Sn-doped SrHfO3 perovskite (2 Sn replacing Hf per 8 f.u.), single quasirandom atomic arrangement, relaxed to σij = 0 by r²SCAN+rVV10 (remark: not checked against measurements) => energy relative to 0.75 perovskite SrHfO3 + 0.25 perovskite SrSnO3 -22.2 meV per formula unit